First-principles data

r2SCAN+rVV10 gives wurtzite GaN with Ca on 8.33% of the cation sites and Ti on 8.33% of the cation sites ((0001) film at +2% biaxial strain, one quasi-random Ga40Ca4Ti4N48 cell) (remark: not checked against measurements) a thickness-mode electromechanical coupling coefficient kt² of 6.2 %. DD-PBE0 on HSE06 geometries gives the oxygen vacancy in rutile SnO2 [P4_2/mnm, tetragonal] (charge +1, spin 1/2, about C2v symmetry, nucleus: Sn with 6 O at 2.05 to 2.09 Å, 4.82 Å from the atom with the most spin, mean of 4 alike) (remark: the isotropic part lacks core polarization) an isotropic ¹¹⁹Sn hyperfine coupling constant A_iso of -130 MHz and an anisotropic part (A∥ − a)/2 of the ¹¹⁹Sn hyperfine interaction of -0.73 MHz. r2SCAN+rVV10 gives InEt3 adsorbed on hydroxylated wurtzite ZnO(0001), with 5.6 bridging OH per nm² (associative (non-dissociative) adsorption at 0.92 nm⁻²) (remark: the slab has an unscreened polarization field; at best metastable, as a reacted form is lower in r2SCAN+rVV10; a bond of the surface opens) a net Bader charge of the adsorbate of -0.11 e and an E_vac(after adsorption) − E_vac(before adsorption) of 1.32 eV. HSE06 on r2SCAN geometries predicts that a Ga atom (bonded to 5 O; 2.96 Å from the defect) at an O vacancy holding one H (charge +1; as H on metal; the missing O was bonded to 3 Ga; nearest metals Ga at 1.8 Å, Ga at 1.9 Å, Ga at 2.4 Å, Ga at 3.3 Å and Ga at 3.6 Å) in amorphous Ga2O3 (remark: such values missed their lab check; a learned potential made the glass) has a ⁷¹Ga C_Q of 13.7 MHz.